compound  symmetry  method  result
HfPd3Al2  P-3m1  GGA-PBEsol  elastic constant C33 204.3 GPa; elastic constant C44 40.82 GPa; Poisson's ratio (Hill average) 0.400; longitudinal speed of sound in a polycrystal 4.691 km/s; transverse speed of sound in a polycrystal 1.916 km/s; elastic Debye temperature 259.4 K
Ti3Se2  #139  rVV10  elastic constant C33 56.44 GPa; elastic constant C44 17.22 GPa; Poisson's ratio (Hill average) 0.234
HfW3N2  P4mm  GGA-PBEsol  elastic constant C33 561.0 GPa; elastic constant C44 144.6 GPa; Poisson's ratio (Hill average) 0.286
La4AsTe3  #166  GGA-PBEsol  elastic constant C33 82.95 GPa; elastic constant C44 54.11 GPa; Poisson's ratio (Hill average) 0.296; longitudinal speed of sound in a polycrystal 3.951 km/s; transverse speed of sound in a polycrystal 2.127 km/s; elastic Debye temperature 223.7 K